Calculated properties

Formula & Functional & Remark & Hole barrier [eV] \\
\hline
a-ZrO$_2$ with a ReTi metal gate & r²SCAN with HSE06 band edges & a learned potential made the glass; doubtful & 4.072 \\
a-HfSiO$_4$ with a Mo$_3$Sr metal gate & r²SCAN with HSE06 band edges & a learned potential made the glass; doubtful & 5.158 \\
a-HfO$_2$ with a largely disordered CaOs metal gate & r²SCAN with HSE06 band edges & a learned potential made the glass; doubtful & 4.664 \\
largely disordered PdTi on amorphous ZrO2 with 7 O/nm² between them & r²SCAN with HSE06 band edges & a learned potential made the glass; doubtful & 3.999 \\
a-ZrO$_2$ with a crystalline Mo metal gate, with 2 interfacial O atoms per nm² & r²SCAN with HSE06 band edges & a learned potential made the glass; doubtful & 3.767 \\
a-Sc$_{0.7}$Ca$_{0.3}$O$_{1.16}$N$_{0.13}$/GaN insulator-semiconductor interface & r²SCAN with hybrid band edges & a learned potential made the glass & -0.013 \\
a-ZrO$_2$ with a Pt$_3$Ru metal gate & r²SCAN with HSE06 band edges & a learned potential made the glass; doubtful & 3.001 \\
a-HfO$_2$ with a largely disordered IrLu metal gate, with 7 interfacial O atoms per nm² & r²SCAN with HSE06 band edges & a learned potential made the glass; doubtful & 4.102 \\
amorphous B0.9Be0.1O1.45 on GaN & r²SCAN with hybrid band edges & a learned potential made the glass & 2.207 \\
a-Al$_2$O$_3$ with a crystalline W metal gate & r²SCAN with HSE06 band edges & a learned potential made the glass; doubtful & 3.88 \\
largely disordered BaHf on amorphous Al2O3 & r²SCAN with HSE06 band edges & a learned potential made the glass; doubtful & 5.528 \\
Ni$_3$P(110) [I-4] on top of PdSe$_2$(001) [Pbca] & r²SCAN+rVV10 with HSE06 band edges & this method failed a lab check: a barrier's change between two metals on one substrate & 0.35 \\
amorphous Pr0.7Ga0.3O1.5 on GaN & r²SCAN with hybrid band edges & a learned potential made the glass; 4f levels left out & 0.628 \\
a-Al$_{0.9}$Sr$_{0.1}$O$_{1.45}$/GaN insulator-semiconductor interface & r²SCAN with hybrid band edges & a learned potential made the glass & 1.734 \\
Nb3Pd on amorphous Al2O3 & r²SCAN with HSE06 band edges & a learned potential made the glass; doubtful & 4.272 \\
a-Ga$_{0.8}$Si$_{0.2}$O$_{0.97}$N$_{0.42}$/4H-SiC insulator-semiconductor interface & r²SCAN with hybrid band edges & a learned potential made the glass & 1.429 \\